{"formula": "a-SiO2 with a surface Si-CH3 concentration of 4.1 × 10¹⁴ cm⁻²", "case": "etch step (*O)3Si(CH3) + HF(g) + HF(g) → (*O)2SiF(CH3) + *OH + HF(g) (HF breaking the Si-O back bond, with a second HF as the proton's relay), four-coordinate Si site, Si-O = 1.61/1.64/1.66 Å and Si-C = 1.84 Å in the initial state, 1.66 Å bond dissociates, 1.45 nm² periodic cell", "xc": "HSE06-D3(BJ)//r2SCAN+rVV10 with a ωB97M-V cluster correction", "remark": "not checked against measurements; one patch of a glass that a learned potential made; one site of one small amorphous model", "simultaneous adsorption energy of both reactant molecules (below zero when bound) [eV]": -0.84}